Simulation summary

Formula & System & Theory & Remark & Result \\
\hline
Se vacancy with added Cl near the interface of amorphous HfO2 on monolayer WSe2 & 1.6 Å into the monolayer WSe2 from interface 1 & r²SCAN+rVV10 & one site in one model; a metastable level in HSE06; the same calculation in HSE06 missed its lab check & ε(+1/0) − E_VBM (monolayer WSe2) 1.05 eV \\
W vacancy near the interface of amorphous Al2O3 on monolayer WSe2 & 3.2 Å into the monolayer WSe2 from interface 2, at a site bonded to 6 Se & HSE06+D3(BJ) & one site in one model; a metastable level; includes a wider rearrangement of the stack; the carrier is trapped on other atoms nearby; not converged with the cell's size; a broken-symmetry spin state; this method missed its lab check & ε(-2/-3) − E_VBM (monolayer WSe2) 0.99 eV; adiabatic (-2/-3) trap level below the monolayer WSe2 conduction band 0.76 eV; -2/-3 CTL referenced to the VBM of amorphous Al2O3 3.17 eV; (-2/-3) charge transition level below the CBM of amorphous Al2O3 2.26 eV \\